First-principles data

1. YAgSe2 [P3m1, No. 156], temperature: 900, bands: hse06, carriers: holes, doping: 19: perturbation theory (r2SCAN) AMSET input high-frequency relative permittivity 7.0
2. half-Heusler titanium cobalt antimonide: perturbation theory (r2SCAN) AMSET input high-frequency relative permittivity 18.4
3. thallium arsenic selenide (Tl3AsSe3) [P213, No. 198], temperature: 600, bands: hse06, carriers: holes, doping: 19: perturbation theory (r2SCAN) AMSET input high-frequency relative permittivity 10.2
4. Li6LaAs3 [R-3m, No. 166], temperature: 900, bands: hse06, carriers: electrons, doping: 19: perturbation theory (r2SCAN) AMSET input high-frequency relative permittivity 9.7
5. Na2AuBi [Cmcm], temperature: 600, bands: hse06, carriers: electrons, doping: 19: perturbation theory (r2SCAN) AMSET input high-frequency relative permittivity 18.2
6. PbPtS [P213, No. 198], temperature: 600, bands: hse06, carriers: holes, doping: 19: perturbation theory (r2SCAN) AMSET input high-frequency relative permittivity 31.7
7. Au3TaTe4 [P-43m, No. 215], temperature: 600, bands: hse06, carriers: electrons, doping: 19: perturbation theory (r2SCAN) AMSET input high-frequency relative permittivity 9.6
8. Cu2CdSiTe4 [I-4, No. 82], temperature: 600, bands: hse06, carriers: electrons, doping: 19: perturbation theory (r2SCAN) AMSET input high-frequency relative permittivity 11.1
9. TiFeCoAl [F-43m, No. 216], temperature: 300, bands: hse06, carriers: electrons, doping: 19: perturbation theory (r2SCAN) AMSET input high-frequency relative permittivity 35.6
10. CsCuO [Pnma, No. 62], temperature: 600, bands: hse06, carriers: holes, doping: 19: perturbation theory (r2SCAN+U) AMSET input high-frequency relative permittivity 3.6
11. In4S3 [Pnma, No. 62], temperature: 900, bands: hse06, carriers: holes, doping: 19: perturbation theory (r2SCAN) AMSET input high-frequency relative permittivity 8.1
12. zinc rhodium oxide (ZnRh2O4) [Fd-3m, No. 227], temperature: 900, bands: hse06, carriers: electrons, doping: 19: perturbation theory (r2SCAN) AMSET input high-frequency relative permittivity 7.2